Calculated properties

| Crystal | Case | Method | Remark | Result |
|---|---|---|---|---|
| decomposition of SiH3SiH2SiH2* into SiH3SiH2* + SiH2* on the Si-terminated (021) facet of TiSi2 in the C49 structure (cell axes a < c < b) | - | harmonic transition-state theory on optB88-vdW//rev-vdW-DF2 | the same calculation in rev-vdW-DF2 missed its lab check on barriers | log10(k_1/s⁻¹), forward step, T = 200 °C 5.9; log10(k_1/s⁻¹), forward step, T = 300 °C 7.1; log10(k_1/s⁻¹), forward step, T = 400 °C 8.0; common logarithm of the rate constant of the back reaction in s⁻¹ per site, at 300 °C and unit coverages 5.3 |
| bare Mo(110) vs. amorphous Si3N4, NH2 and NH densities 4.3 and 4.3 nm⁻² | initial uptake of Mo(CO)6 after the inhibitor butyl(dimethylamino)dimethylsilane (100 Pa; a layer with a one-molecule gap in each cell wherever it stays), gas-phase precursor at a pressure of 10 Pa | transition-state theory on optB88-vdW//r2SCAN+rVV10 (no better than guessing on published processes) | r2SCAN+rVV10 missed its lab check on sticking probabilities; first steps on ideal surfaces, not a film's selectivity; one patch of a glass that a learned potential made; the slab has a lower form; this approach missed its lab check on selectivity; uptake on Mo(110) may be too high | log10(R_Mo(110)/R_Si3N4) for uptake at 150 °C 10.4; log10(R_Mo(110)/R_Si3N4) for uptake at 250 °C 9.2; log10(R_Mo(110)/R_Si3N4) for uptake at 350 °C 8.4 |
| adsorbed SiH3Cl on Mo(321) | - | detailed balance with unit sticking on optB88-vdW//rev-vdW-DF2 | the same calculation in rev-vdW-DF2 missed its lab check on binding energies; some starts fell apart, so it may be short-lived | log10 of the rate constant for desorption in s⁻¹ at 200 °C -6.2; log10 of the rate constant for desorption in s⁻¹ at 300 °C -2.3; log10 of the rate constant for desorption in s⁻¹ at 400 °C 0.5 |
| amorphous InGaZnO4 quenched at 270 K/ps | Zn atom (bonded to 4 O; 2.90 Å from the defect) at interstitial H (charge -1; as a hydroxyl; nearest metals Ga at 2.5 Å, Ga at 2.6 Å, Zn at 2.6 Å, Ga at 2.8 Å and Zn at 2.9 Å) | DFT-r2SCAN | such values missed their lab check; a learned potential made the glass; it may ionize in a larger cell; metals trap two of the electrons, and in HSE06 such forms are almost never as stable as charge +1 | zinc-67 quadrupolar coupling C_Q 23.4 MHz; quadrupole asymmetry parameter η 0.14 |
| reaction Ti(N(CH3)2)2* → Ti(CH3NCH2)(N(CH3)2)* + H* on Si-terminated TiSi(210) (axes b < c < a) | - | rev-vdW-DF2 | this method puts whole depositions too far uphill | ΔE_rxn (species adsorbed separately) 0.11 eV |
| hydroxylated monoclinic HfO2 (-111) facet with 2.3 terminal OH and 2.3 μ-OH groups per nm² | Hf atom (in C9H24HfN3; bonded to 3 N, and to 2 O of the surface) of the adsorbed product of the step O-H* + Hf(NEtMe)4 → O-Hf(NEtMe)3* + HNEtMe, surface coverage 0.76 nm⁻² | HSE06 ΔSCF on r2SCAN+rVV10 geometries | its lab check passed, but had no case like this; its calibration, in a metal, may not carry over; the product may have lower forms; less sure for a transition metal in a compound | E_B(Hf 4f7/2) (adsorbate-free surface E_vac = 0, calibrated to one experimental line) 20.62 eV |
| gas-phase reaction RhCl(PF3)2 → RhCl(PF3) + PF3 | - | CCSD(T)//PBE0-D3(BJ) | not checked against measurements; spin-orbit coupling is treated only roughly; a ground state's spin is unsure | 298 K enthalpy of reaction 215.0 kJ mol⁻¹ |
| gas-phase dissociative electron attachment e⁻ + ZnCl2(NMe3) → ZnCl2⁻ + NMe3 | - | r2SCAN-D4//ωB97X-D3(BJ) | not checked against measurements | thermodynamic threshold energy at 0 K -0.11 eV |